We ran r²SCAN on a free-standing 3.07 nm thick (111) film of Al3Sc [Pm-3m] (13 atomic layers, with 3.5 N atoms/nm² adsorbed in an ordered layer on the top face, 300 K, current along [10-1], by projection on atomic spheres) and found that its share of the ballistic conductance carried by surface states (over 75% of their weight within 5 Å of the surface) is 5 %.
We ran r²SCAN on a free-standing 3 nm thick (111) film of Mo [Im-3m] (33 atomic layers, 300 K, current along [10-1], by projection on atomic spheres) and found that its share of the ballistic conductance carried by surface states (over 75% of their weight within 5 Å of the surface) is 4 %.